Calculations on interstitial O near the interface of amorphous HfO2 on amorphous InGaZn4O7 (2.4 Å into the amorphous HfO2 from interface 1, bonded to 3 Hf + 1 O at charge +2, bonded to 4 Hf at charge -2, Fermi level at the VBM of amorphous InGaZn4O7, against O2 molecules) with HSE06 (remark: one site in one model; the defect moves or rebonds away from this site; not checked against measurements) yield a formation energy, charge state +2 of -1.75 eV and a formation energy, charge state 0 of 0.60 eV.
Calculations on O_i point defect near the interface of a-HfO₂ on a-Al₂O₃ (0.9 Å into the amorphous HfO2 from interface 1, bonded to 1 Hf + 1 O at charge +2, bonded to 2 Al + 1 Hf at charge -2, Fermi level at the VBM of amorphous HfO2, against O2 molecules) with HISS (remark: one site in one model; not converged with the cell's size; its depth differs with its charge; not checked against measurements) yield a formation energy, charge state -1 of 3.68 eV and a formation energy, charge state -2 of 5.29 eV.
With RPBE//rev-vdW-DF2, we obtain for CH₂CH₂I/Rh(111) precovered with hfac at a density of 1.3 nm⁻² (1.57 nm² cell, hfac: hexafluoroacetylacetonate) (remark: the same calculation in rev-vdW-DF2 missed its lab check on clean surfaces; an adsorbed state may be short-lived) an E_form (ref. CH₄(g), HI(g), H₂(g)) of 1.83 eV.
With HISS, we obtain for Zn_Al defect near the interface between amorphous Al₂O₃ and the amorphous InGa₃Zn₂O₈ beneath it (0.2 Å into the amorphous InGa3Zn2O8 from interface 1, at a site bonded to 5 O, Fermi level at the VBM of amorphous InGa3Zn2O8, against hcp Zn and fcc Al) (remark: one site in one model; a hybrid's energy for a metal is a doubtful reference; not checked against measurements) a formation energy, charge state +1 of 4.91 eV, a formation energy, charge state 0 of 6.83 eV and a formation energy, charge state -1 of 8.02 eV.
With r2SCAN, we obtain for interstitial H near the SiO₂/Al₀.₂₅Ga₀.₇₅N interfaces on both polar faces (1.0 Å into the amorphous SiO2 from interface 1, the metal face, (0001), of Al0.25Ga0.75N against SiO2, bonded to 1 O at charge +1, bonded to 1 Ga at charge -1, Fermi level at the VBM of Al0.25Ga0.75N, against H2 molecules) (remark: one site in one model; the H stays a proton, with its electrons on the stack's own atoms; not checked against measurements) a formation energy, charge state 0 of 0.66 eV.
Calculations on an O vacancy near the amorphous Al₂O₃/β-Ga₂O₃(2̄01) interface (3.4 Å into the amorphous Al2O3 from interface 1, at a site bonded to 3 Al, Fermi level at the VBM of β-Ga2O3, against O2 molecules) with HSE06 (remark: one site in one model; not checked against measurements) yield a formation energy, charge state +1 of 2.14 eV and a formation energy, charge state 0 of 5.77 eV.
Calculations on amorphous gallium zinc oxide (Ga:Zn = 5:1 in atomic ratio) with interstitial oxygen (site whose relaxed geometry at charge 0 is a peroxide anion, neighbors Ga at 1.92 and 2.02 Å for one O, Zn at 1.99 Å and Ga at 2.05 Å for its partner, E_F at the bottom of the conduction band, ½O₂ as reference) with HSE06 (remark: a learned potential made the glass; not checked against measurements, and a related check on crystals missed; a single hole may be bound too weakly; one site in one model) yield a formation energy of the defect in the -1 charge state of -0.24 eV.
With RPBE//rev-vdW-DF2, we obtain for atomic H adsorbed on Al-terminated γ-TiAl(110) precovered with 6.6 H per nm² (1.37 nm² of surface per periodic cell) (remark: the same calculation in rev-vdW-DF2 missed its lab check on clean surfaces; the layer has a lower arrangement that the search missed) a formation energy E_f with respect to gaseous H₂ of -0.13 eV and an adsorption energy difference from the bare surface (positive if weaker) of 0.28 eV.
With r2SCAN+rVV10//rev-vdW-DF2, we obtain for adsorbed SiH₃SiH₂ on the Si-terminated CoSi₂(111) slab with a preadsorbed iPr-amd coverage of 1.3 nm⁻² (1.49 nm² cell, iPr-amd: N,N'-diisopropylacetamidinate) (remark: the same calculation in rev-vdW-DF2 missed its lab check on clean surfaces) a formation energy with SiH₄(g) and H₂(g) as reference states of -1.03 eV.
Calculations on vacant O site near the boundary between non-crystalline Al₂O₃ and non-crystalline SiO₂ (3.2 Å into the amorphous Al₂O₃ from interface 2, site bonded to 3 Al, E_F at the VBM of amorphous Al₂O₃, vs. O₂ molecules) with r2SCAN (remark: one site in one model; not converged with the cell's size; an unsure charge correction; a lower structure may be missing; not checked against measurements) yield a formation energy, charge state +2 of 0.85 eV.
Calculations on Al(CH3CH(CH2)CH3)(Me-amd) adsorbed on Al-terminated Ni2Al3(10-11) (Me-amd: N,N'-dimethylacetamidinate) with r2SCAN+rVV10//rev-vdW-DF2 (remark: the same calculation in rev-vdW-DF2 missed its lab check) yield a ΔE_form (ref. Al(s), CH₄(g), NH₃(g), H₂(g)) of 4.33 eV.
With r2SCAN+rVV10//rev-vdW-DF2, we obtain for atomic H adsorbed on Co/Si-terminated CoSi(100) precovered with 0.6 iPr-dad per nm² (1.56 nm² cell, iPr-dad: 1,4-diisopropyl-1,4-diazabutadiene) (remark: the same calculation in rev-vdW-DF2 missed its lab check on clean surfaces; the slab's lower magnetic state isn't used) a formation energy E_f with respect to gaseous H₂ of -0.45 eV.
With r2SCAN, we obtain for O interstitial defect in the vicinity of the monoclinic HfO₂(001)/a-SiO₂ interface (interface 1, depth 5.5 Å (a-SiO₂), coordinated by 1 O at charge +2 and by 2 Si at charge -2, E_F = m-HfO₂ VBM, O₂ reference molecules) (remark: one site in one model; the defect moves or rebonds away from this site; not checked against measurements) a formation energy, charge state 0 of 1.10 eV.
With rev-vdW-DF2, we obtain for Zr(cyclo[C(CH2)CHCHCHCH]) adsorbed on Al-terminated D023-ZrAl3(110) (remark: this method missed its lab check) a reaction energy of formation from solid zirconium, gaseous CH₄ and gaseous H₂ of 4.44 eV.
Calculations on Al(N(CH3)2)Cl adsorbed on Al/Cu-terminated η2-CuAl(001) (axes b < c < a) with r2SCAN+rVV10//rev-vdW-DF2 (remark: the same calculation in rev-vdW-DF2 missed its lab check) yield a formation energy E_f with respect to solid aluminum and gaseous CH₄, NH₃, HCl and H₂ of -1.23 eV.
With HSE06+D3(BJ), we obtain for an extra oxygen atom in an interstitial position near the boundary between SiO₂ (amorphous) and MoS₂ (monolayer) (0.1 Å into the monolayer MoS2 from interface 1, bonded to 1 S at charge 0, bonded to 1 S at charge -2, Fermi level at the VBM of monolayer MoS2, against O2 molecules) (remark: one site in one model; a charge may be bound only by the small cell; not checked against measurements) a formation energy, charge state -1 of 1.46 eV.
With r2SCAN, we obtain for a silicon vacancy close to the Si(001)/Si₂N₂O interface (Si region, 2.1 Å from interface no. 2, 4 Si in the site's first coordination shell, ε_F at the Si valence band top, atoms exchanged with elemental Si) (remark: one site in one model; not checked against measurements) a formation energy, charge state +2 of 2.18 eV, a formation energy, charge state +1 of 1.83 eV, a formation energy, charge state 0 of 1.77 eV and a formation energy, charge state -1 of 2.64 eV.
Calculations on CH₃CHCHC on the Mo/Si-terminated (110) surface of tetragonal MoSi₂ with RPBE//rev-vdW-DF2 (remark: the same calculation in rev-vdW-DF2 missed its lab check) yield a formation energy with CH₄(g) and H₂(g) as reference states of 4.17 eV.
With r2SCAN, we obtain for a near-interface H_i at the GaN(0001)/HfO₂ interface (depth 4.6 Å in a-HfO₂ from interface 2 (N-face GaN (0001̄) against HfO₂), coordinated by 1 O at q = +1, by 3 Hf at q = -1, E_F = E_VBM(GaN), H₂-molecule reference) (remark: one site in one model; the H stays a proton, with its electrons on the stack's own atoms; not checked against measurements) a formation energy, charge state 0 of 1.47 eV.
With rev-vdW-DF2, we obtain for adsorbed SiHOCH(CH₃)₂ on Si/Ti-terminated Ti₅Si₃(0001) (remark: this method missed its lab check; the program warned about an electronic state) an energy of formation from CH₄(g), H₂O(g), SiH₄(g) and H₂(g) of -0.63 eV.
With rev-vdW-DF2, we obtain for adsorbed CH₃CHOH on the iridium (111) surface already bearing 1.9 methylcyclopentadienyl groups per square nanometer (1.61 nm² of surface per periodic cell) (remark: this method missed its lab check on clean surfaces) an E_form (ref. CH₄(g), H₂O(g), H₂(g)) of 1.30 eV.
Calculations on CH3N(C)CHCHO adsorbed on Co(0001) with RPBE//rev-vdW-DF2 (remark: the same calculation in rev-vdW-DF2 missed its lab check) yield an energy of formation from CH₄(g), NH₃(g), H₂O(g) and H₂(g) of 6.76 eV.
With r2SCAN, we obtain for amorphous gallium zinc oxide (Ga:Zn = 1:1 in atomic ratio) with interstitial chlorine (at a site where it relaxes in charge state -1 to a chloride ion with Cl–Zn bond lengths of 2.27, 2.59 and 2.73 Å, Fermi level at the CBM, relative to ½Cl₂) (remark: a learned potential made the glass; not checked against measurements; one site in one model; includes a lasting rearrangement of the glass) a formation energy of the defect in the -1 charge state of -2.12 eV.
With RPBE//rev-vdW-DF2, we obtain for SiH2CH3 adsorbed on Si-terminated PtSi(011) (axes b < a < c) precovered with 3.8 CH2CHCH2 per nm² (1.58 nm² of surface per periodic cell) (remark: the same calculation in rev-vdW-DF2 missed its lab check on clean surfaces) an E_form (ref. CH₄(g), SiH₄(g), H₂(g)) of 0.45 eV and an adsorption energy difference from the bare surface (positive if weaker) of 0.68 eV.